| Compound | Symmetry | Case | Method | Remark | Result |
|---|---|---|---|---|---|
| BiSbSe3 | - | Ti substituting for Bi in a sheet, 1 in 4 | PBEsol | - | substitution energy -1.45 eV |
| tungsten(VI) sulfide (WS3) | #221 | niobium-on-tungsten substitution (NbW), 1-in-8 replacement | r2SCAN | doubtful | substitution energy -1.45 eV |
| Ba2CaHf2ZrO9 | #38 | - | HSE06@PBE | - | calculated VBM–CBM gap 5.27 eV |
| intermetallic AuSn | - | thin film exposing the (10-10) face, t ≈ 8 Å, outermost Sn atoms replaced with Cu | revPBE | - | DOS within ~0.2 eV of EF 0.298 states/eV per atom |
| Si4Ge3C | P-43m | - | GFN1-xTB (tight binding) | - | bulk modulus B0 100 GPa |
| Ta4InTe4Se4(0 0 1) slab | #216 | 16.5 Å thick film | r2SCAN | - | DOS within ~0.2 eV of EF 0.415 states/eV per atom |
| BiSb3S2Te4 | #8 | nitrogen-on-sulfur substitution (NS) (next to 3 Bi), 1-in-6 replacement | PBE+D3(BJ) | - | a-axis length 7.124 Å; lattice parameter b 4.117 Å; unit-cell edge length c 19.60 Å; average bond length at the dopant site (3 nearest neighbors) 2.276 Å; per-atom volume change ΔV/V0 -1.891 % |
| tungsten molybdenum sulfide WMo3S8 | #44 | iron-on-molybdenum substitution (FeMo) (site 1 of 2), 1-in-6 replacement | PBEsol | - | total spin magnetic moment of the cell 2 μB; highest spin magnetic moment among all atomic sites 1.935 μB |